Relaxed structures from a DFT study of Te at the coincidence interface of Cu(111) with Ru(0001)

They can include metastable forms and reference structures, such as a clean host or a free molecule. Learned potentials proposed many of the starting structures, and made any amorphous part.

A slab (Cu91Ru48Te), relaxed in r2SCAN with the first 25 atoms held:
140
Lattice="8.8487 2.1895 0 -6.3205 6.5684 0 0 0 34.05" pbc="T T F"
Ru 1.866 1.82 12.896
Ru -0.639 2.51 12.896
Ru 6.286 2.876 12.884
Ru 3.737 3.631 12.874
Ru 1.248 4.398 12.884
Ru -1.245 5.075 12.879
Ru 5.706 5.415 12.874
Ru -3.764 5.81 12.884
Ru 3.176 6.228 12.874
Ru -6.305 6.564 12.896
Ru 0.625 6.947 12.879
Ru -1.93 7.631 12.879
Cu 0.414 1.442 15.114
Cu 5.542 1.466 15.132
Cu 0.399 5.747 15.132
Cu -2.17 5.871 15.132
Cu 3.009 1.429 15.15
Cu 1.751 3.516 15.176
Cu -0.872 3.696 15.15
Cu 6.798 3.752 15.176
Cu -4.779 5.815 15.176
Cu 1.633 7.959 15.15
Cu 4.342 3.646 15.269
Cu -3.458 3.742 15.269
Cu 2.887 5.697 15.269
Ru 3.356 2.174 6.508
Ru 0.827 2.9 6.508
Ru 7.785 3.263 6.508
Ru -1.7 3.627 6.508
Ru 5.254 3.995 6.511
Ru 2.727 4.726 6.511
Ru 0.198 5.454 6.505
Ru -2.33 6.185 6.505
Ru 4.624 6.549 6.511
Ru -4.857 6.918 6.508
Ru 2.098 7.28 6.508
Ru -0.433 8.009 6.505
Ru 1.885 1.807 8.612
Ru -0.643 2.534 8.613
Ru 6.309 2.902 8.607
Ru 3.78 3.632 8.605
Ru 1.255 4.361 8.606
Ru -1.275 5.088 8.599
Ru 5.677 5.453 8.605
Ru -3.803 5.819 8.607
Ru 3.151 6.186 8.604
Ru 0.624 6.916 8.599
Ru -1.909 7.646 8.599
Ru 2.519 8.74 8.612
Ru 3.361 2.171 10.775
Ru 0.832 2.907 10.779
Ru 7.785 3.262 10.781
Ru -1.691 3.63 10.775
Ru 5.254 3.99 10.788
Ru 2.728 4.734 10.787
Ru 0.201 5.462 10.754
Ru -2.319 6.185 10.754
Ru 4.636 6.549 10.787
Ru -4.848 6.915 10.78
Ru 2.099 7.283 10.775
Ru -0.432 8.004 10.753
Cu 1.681 0.729 17.215
Cu 0.393 2.889 17.212
Cu 8.016 2.883 17.212
Cu -0.878 5.096 17.228
Cu 0.42 7.249 17.229
Cu -2.093 7.296 17.23
Cu -2.122 2.916 17.263
Cu 2.962 2.895 17.258
Cu 5.521 2.888 17.269
Cu 1.645 5.047 17.27
Cu -3.395 5.136 17.27
Cu 4.206 5.087 17.313
Cu 2.93 7.261 17.258
Cu 6.75 2.15 19.307
Cu -0.853 2.153 19.3
Cu 1.67 2.171 19.298
Cu 4.213 2.168 19.315
Cu 0.392 4.344 19.308
Cu 5.473 4.346 19.333
Cu -2.124 4.36 19.317
Cu 2.933 4.351 19.334
Cu -5.901 6.544 19.301
Cu -0.85 6.541 19.305
Cu 1.676 6.532 19.312
Cu 4.205 6.55 19.331
Cu -3.378 6.565 19.31
Cu 0.412 1.425 21.372
Cu 2.936 1.434 21.378
Cu 5.468 1.426 21.373
Cu -3.384 3.618 21.383
Cu -0.859 3.613 21.371
Cu 1.668 3.617 21.378
Cu 4.198 3.616 21.389
Cu 6.733 3.611 21.375
Cu -4.645 5.813 21.377
Cu -2.12 5.814 21.377
Cu 0.411 5.804 21.378
Cu 2.936 5.811 21.389
Cu 1.677 7.99 21.376
Cu 1.673 0.695 23.449
Cu -2.122 2.883 23.434
Cu 0.405 2.882 23.434
Cu 5.461 2.885 23.439
Cu 7.991 2.884 23.434
Cu -3.383 5.077 23.438
Cu -0.858 5.072 23.433
Cu 1.671 5.07 23.448
Cu 4.199 5.076 23.442
Cu -2.121 7.268 23.449
Cu 0.402 7.264 23.445
Cu 2.929 2.886 23.453
Cu 2.938 7.27 23.45
Cu 1.659 2.148 25.507
Cu -0.869 2.153 25.502
Cu 4.2 2.155 25.506
Cu 6.72 2.157 25.504
Cu -2.125 4.327 25.502
Cu 0.398 4.328 25.504
Cu 2.948 4.342 25.504
Cu 5.469 4.343 25.504
Cu -5.928 6.539 25.503
Cu -3.385 6.52 25.506
Cu -0.865 6.51 25.5
Cu 1.668 6.527 25.484
Cu 4.206 6.527 25.507
Cu 2.931 1.415 27.545
Cu 5.447 1.383 27.533
Cu 1.7 3.609 27.533
Cu -4.673 5.82 27.536
Cu 0.418 5.807 27.531
Cu 2.913 5.801 27.533
Cu 1.671 7.963 27.533
Cu 0.408 1.419 27.556
Cu 6.722 3.526 27.572
Cu -3.455 3.645 27.573
Cu -0.792 3.641 27.571
Cu 4.198 3.598 27.556
Cu -2.131 5.795 27.556
Te -2.123 2.873 29.575
